When PdLaSb in #194 (relaxed using the r2SCAN functional) is calculated with r2SCAN + spin-orbit coupling + Boltzmann transport with a constant relaxation time (remark: the same calculation in r2SCAN missed its lab check on Hall coefficients for a constant mean free path; without dispersion, so weakly bound layers or chains may lie too far apart; so anisotropic that a polycrystal's value can lie far from the mean), the 295 K ordinary Hall coeff. (low field, B along a, − for electrons, + for holes) is 230 ×10⁻¹⁰ m³/C, the weak-field ordinary Hall constant at 295 K for a c-axis field (positive if hole-like) is 247 ×10⁻¹⁰ m³/C and the ordinary RH at 295 K (low-field limit, directional average, negative if electron-like) is 235 ×10⁻¹⁰ m³/C.
We ran r2SCAN + Boltzmann transport with a constant relaxation time on Sn2Nb in #70 (r2SCAN-relaxed structure, a < b < c) (remark: this method missed its lab check on Hall coefficients for a constant mean free path; a component's sign depends on the scattering that is assumed) and found that its 295 K ordinary Hall coeff. (low field, B along a, − for electrons, + for holes) is -6.83 ×10⁻¹⁰ m³/C, its ordinary low-field Hall coefficient RH for B ∥ b at 295 K (negative for electrons) is -5.64 ×10⁻¹⁰ m³/C, its weak-field ordinary Hall constant at 295 K for a c-axis field (positive if hole-like) is -6.76 ×10⁻¹⁰ m³/C and its ordinary RH at 295 K (low-field limit, directional average, negative if electron-like) is -6.41 ×10⁻¹⁰ m³/C.
We ran r2SCAN + spin-orbit coupling + Boltzmann transport with a constant relaxation time on Pt9Sc5Si7 in #174 (relaxed using the r2SCAN functional) (remark: the same calculation in r2SCAN missed its lab check on Hall coefficients for a constant mean free path; so anisotropic that a polycrystal's value can lie far from the mean) and found that its 295 K ordinary Hall coeff. (low field, B along a, − for electrons, + for holes) is 24.4 ×10⁻¹⁰ m³/C, its weak-field ordinary Hall constant at 295 K for a c-axis field (positive if hole-like) is -25.0 ×10⁻¹⁰ m³/C and its ordinary RH at 295 K (low-field limit, directional average, negative if electron-like) is 7.91 ×10⁻¹⁰ m³/C.
We ran HSE06 + Boltzmann transport with a constant mean free path on OsNbTe4 in #31 (r2SCAN-relaxed structure, a < b < c) (remark: the same calculation in r2SCAN missed its lab check; without dispersion, so weakly bound layers or chains may lie too far apart; so anisotropic that a polycrystal's value can lie far from the mean) and found that its 295 K ordinary Hall coeff. (low field, B along a, − for electrons, + for holes) is 46.9 ×10⁻¹⁰ m³/C, its ordinary low-field Hall coefficient RH for B ∥ b at 295 K (negative for electrons) is 17.8 ×10⁻¹⁰ m³/C, its weak-field ordinary Hall constant at 295 K for a c-axis field (positive if hole-like) is 16.9 ×10⁻¹⁰ m³/C and its ordinary RH at 295 K (low-field limit, directional average, negative if electron-like) is 27.2 ×10⁻¹⁰ m³/C.
When Nb2Te3 in C2/m (r2SCAN structure, axes b < c < a) is calculated with LAK + Boltzmann transport with a constant relaxation time (remark: the same calculation in r2SCAN missed its lab check on Hall coefficients for a constant mean free path; without dispersion, so weakly bound layers or chains may lie too far apart; the mean Hall coefficient's sign depends on the scattering that is assumed; so anisotropic that a polycrystal's value can lie far from the mean), the ordinary RH at 295 K (low-field limit, directional average, negative if electron-like) is -6.44 ×10⁻¹⁰ m³/C.
We ran r2SCAN + Boltzmann transport with a constant mean free path on NiTe in R-3m (r2SCAN structure) (remark: this method missed its lab check; without dispersion, so weakly bound layers or chains may lie too far apart) and found that its 295 K ordinary Hall coeff. (low field, B along a, − for electrons, + for holes) is 1.56 ×10⁻¹⁰ m³/C, its weak-field ordinary Hall constant at 295 K for a c-axis field (positive if hole-like) is 2.35 ×10⁻¹⁰ m³/C and its ordinary RH at 295 K (low-field limit, directional average, negative if electron-like) is 1.82 ×10⁻¹⁰ m³/C.
We ran PBEsol + Boltzmann transport with a constant mean free path on AlWB MAB phase (structure optimized with r2SCAN, axes chosen so that b > a > c) (remark: the same calculation in r2SCAN missed its lab check; a component's sign depends on the scattering that is assumed; so anisotropic that a polycrystal's value can lie far from the mean) and found that its 295 K ordinary Hall coeff. (low field, B along a, − for electrons, + for holes) is -11.3 ×10⁻¹⁰ m³/C, its ordinary low-field Hall coefficient RH for B ∥ b at 295 K (negative for electrons) is -5.71 ×10⁻¹⁰ m³/C, its weak-field ordinary Hall constant at 295 K for a c-axis field (positive if hole-like) is -8.59 ×10⁻¹⁰ m³/C and its ordinary RH at 295 K (low-field limit, directional average, negative if electron-like) is -8.53 ×10⁻¹⁰ m³/C.
When LaTiGe3 in P63/mmc (r2SCAN structure) is calculated with HSE06 + Boltzmann transport with a constant mean free path (remark: the same calculation in r2SCAN missed its lab check; a component's sign depends on the scattering that is assumed), the 295 K ordinary Hall coeff. (low field, B along a, − for electrons, + for holes) is -3.26 ×10⁻¹⁰ m³/C, the weak-field ordinary Hall constant at 295 K for a c-axis field (positive if hole-like) is -12.2 ×10⁻¹⁰ m³/C and the ordinary RH at 295 K (low-field limit, directional average, negative if electron-like) is -6.22 ×10⁻¹⁰ m³/C.